Calculated properties

| Crystal | System | Theory | r(In–O_carboxyl) [angstrom] | In–OH bond length [angstrom] | Shortest In–O(aqua) bond length [angstrom] | Longest In–O(H2O) bond [angstrom] |
|---|---|---|---|---|---|---|
| [In(C₃H₇NO₂)(OH)(H₂O)₄]²⁺ complex in water | octahedral, singlet, ligand bound by 1 carboxyl O, protonated at amine N; ligand, in any protonation state: β-alaninate | B3LYP-D4/C-PCM with no outer waters | 2.159 | 2.075 | 2.237 | 2.252 |